First-principles data

r²SCAN+D4 predicts that the hafnium zirconium molybdenum telluride HfZrMoTe2 [I4mm] has a net magnetic moment μ of 0.00 μB per atom.
r2SCAN predicts that the scandium zirconium nitride ScZrN2 [P42/mmc] has a lowest principal value of ρe-ph at room temperature from r2SCAN with any correction for spin-orbit interaction of 11.44 μΩ cm.
r²SCAN+U gives the niobium molybdenum oxide Nb2Mo2O11 [Cmm2] a volume of 14.2 Å³/atom.
r2SCAN gives tetragonal scheelite LuNbO4 a volume of 11.9 Å³/atom.
r2SCAN predicts that ScNb4C4N [P4/nmm] has a net magnetic moment μ of 0.00 μB per atom.
r2SCAN gives the magnesium indium aluminum sulfide MgInAlS4 [I-4] a shear modulus μ of 21 GPa and an elastic modulus of 52 GPa.
MPB, on r²SCAN+rVV10 with the gap of HSE06 gives Ga3Mo4Se10S [P3] a smallest centre-to-centre separation of a waveguide pair at λ = 1550 nm of 996 nm.
Boltzmann equation in PET-MAD, on a structure that the potential relaxed and DFT didn't predicts that ZnSi2S [R3m] (temperature: 300) has a coherence fraction κC/κL at room temperature (MLIP, BTE) of 0.40 %, a τ_4ph⁻¹/τ_tot⁻¹ for heat-carrying phonons at room temperature (machine-learned potential, Boltzmann equation) of 8.4 %, a phonon mean free path at 50% cumulative lattice thermal conductivity at room temperature (BTE, machine-learning potential) of 79.8 nm, a κL along a at room temperature (MLIP, BTE) of 24.95 W m⁻¹ K⁻¹, a MLIP-BTE κl ∥ b at room temperature of 24.95 W m⁻¹ K⁻¹ and a c-axis lattice thermal conductivity at room temperature from the Boltzmann transport equation with a machine-learned potential of 19.41 W m⁻¹ K⁻¹.
r²SCAN+rVV10 predicts that TlNbS3 [P21/c] has a net magnetic moment μ of 0.00 μB per atom.
Boltzmann equation in r²SCAN+U gives the manganese titanium oxide Mn2TiO6 [P-31m] (temperature: 300) a mean phonon Γ/ω at room temperature (r2SCAN+U BTE) of 1.17 % and an off-diagonal share of the phonon thermal conductivity at room temperature in an r2SCAN+U BTE calculation of 2.41 %.
r2SCAN gives MoPt2-type CrNi2 [Immm] a maximum magnetic moment on an individual atom of 2.39 μB, a volume magnetization μ0M of 0.00 T, an absolute spin polarisation at the Fermi level of 0.00 % and an energy of the lowest non-ferromagnetic order relative to the ferromagnetic state of -291 meV per magnetic atom.
LDA predicts that the U-Mo-Cr compound U4MoCr [P6/mmm] has a volume of 16.5 Å³/atom.
r2SCAN predicts that a CuSbTe2(01-13) slab [P3m1] has a γ_surf of 0.21 J/m^2.
HSE06 predicts that the strontium aluminum tungsten oxide Sr4Al6WO16 [I-4] has a theoretical electronic band gap of 5.21 eV.
r2SCAN gives the Mn-Zn compound MnZn3 [Pnma] a formation energy per atom of -0.05 eV per atom.
r2SCAN predicts that Sc2IrAl [Fm-3m] has a bulk modulus B0 of 127 GPa.
r2SCAN gives Lu4C3 [I-43d] a shear modulus μ of 43 GPa and an elastic modulus of 114 GPa.
r²SCAN+rVV10 gives Zn2Ga10SiAs2Te13 [P1] a formation energy per atom of -0.38 eV per atom.
r²SCAN+D4 predicts that TeSeO4 [P42/m] has a net magnetic moment μ of 0.00 μB per atom.
strained cells' stresses (r²SCAN+rVV10) predicts that the cadmium telluride CdTe2 [Pa-3] (temperature: 600, carriers: holes, doping: 19) has a longitudinal elastic constant supplied to AMSET of 70 GPa.
r2SCAN predicts that HfN [P63/mmc] has a formation energy per atom of -1.77 eV per atom. Measurements on HfN (cubic, Fm-3m) find a formation enthalpy of -88.24 kcal/mol.
r2SCAN predicts that the Cu-Zn-Ga compound CuZn2Ga [Fm-3m] has a volume of 14.1 Å³/atom.
HSE06 predicts that TlNi3ScHf3Te8 [Pm] has a theoretical E_gap with SO coupling of 0.42 eV.
r²SCAN+U predicts that the copper palladium oxide Cu3PdO3 [C2/c] has a shear modulus μ of 22 GPa and an elastic modulus of 61 GPa.
HSEsol gives NaThAgAs2 [P-3m1] (remark: without LO-TO splitting) a highest-frequency Γ mode without LO–TO splitting of 206 cm-1.
r²SCAN+rVV10 gives As2SeS2 [P21/c] a shear modulus μ of 15 GPa and an elastic modulus of 36 GPa.
r²SCAN+U gives the nickel palladium oxide Ni5Pd3O12 [R3] a formation energy per atom of -0.88 eV per atom.
r²SCAN+rVV10 predicts that V7SbO20 [P1] has a shear modulus μ of 42 GPa and an elastic modulus of 102 GPa.
r2SCAN gives the (011) surface of Na4Pd2O [Pmma] a γ_surf of 0.23 J/m^2.
r²SCAN+rVV10 predicts that Be3Al2GeSe4 [C2] has a formation energy per atom of -0.64 eV per atom.
HSEsol gives the magnesium gallium oxide Mg5Ga6O14 [P-1] a volume of 9.8 Å³/atom.
r2SCAN gives the thulium osmium hydride TmOsH5 [Cmcm] a volume of 8.4 Å³/atom.